When Se substituting for As in Al4PAsSb2 [Pmm2] (1 in 4) is calculated with DFT-r2SCAN, the lattice constant a is 4.173 Å, the lattice constant b is 8.367 Å, the lattice constant c is 5.822 Å, the mean distance from the doped site to its 4 nearest neighbours is 2.601 Å and the change in volume per atom is 0.189 %. We ran DFT-r2SCAN on a substitutional Cd impurity at the Ag site (Cd$_{Ag}$) in AgPdSrBa [F$\bar{4}$3m] (1 in 8) and found that its density of states within about 0.4 eV of the Fermi level is 0.543 states/eV per atom. When Cu4C4N4TeSeS2 [Cm] is calculated with MACE-MPA-0 (machine-learned potential), the volume is 19.7 Å³/atom. When tantalum(IV) selenide (TaSe$_2$) [Cm] is calculated with r2SCAN+SOC, the density of states within about 0.4 eV of the Fermi level is 0.599 states/eV per atom. When SnAg$_2$Y$_2$(100) surface [P4/mbm] (11.4 Å film) is calculated with DFT-PBEsol, the density of states within about 0.2 eV of the Fermi level is 0.796 states/eV per atom. We ran r2SCAN+D4 on the (101) surface of Ca3Al2O6 [I4/mmm] (3.6 Å film) and found that its surface energy is 1.19 J/m2. We ran DFT-HSE06 on the (010) surface of scandium sesquiselenide (Sc$_2$Se$_3$) [P2$_1$/m] (9.5 Å film) and found that its surface energy is 0.71 J/m2. We ran DFT-r2SCAN on the (001) surface of Zr8CN2 [C2/m] (4.9 Å film) and found that its work function is 3.90 eV. When Rh$_2$Mn$_2$Ba$_2$As$_3$P [C2] is calculated with DFT-r2SCAN (remark: doubtful: it includes the strain energy of another functional's geometry), the energy of formation is -0.75 eV/atom. When a substitutional Ga impurity at the Ge site (Ga$_{Ge}$) in monoclinic manganese metagermanate (1 in 8) is calculated with PBEsol+DMFT (remark: not the ground state), the largest lasting moment of a d shell in the paramagnet is 4.860 μB and the largest instantaneous moment of a d shell is 4.874 μB. We ran DFT-PBEsol on NiSeS [P2$_1$3] and found that its density of states within about 0.4 eV of the Fermi level is 0.644 states/eV per atom. When a 2D sheet of Ga$_2$SeS [Cm] (1 layer) is calculated with HSE06+D3 (remark: doubtful), the electron affinity is 3.33 eV.